Simulation summary

BaYNiS3 (Cmcm, No. 63) was studied in r²SCAN, where its bulk modulus B0 equals 58 GPa.

Ni3Bi4 (C2/m, No. 12) was studied in r²SCAN, where its bulk modulus B0 equals 75 GPa.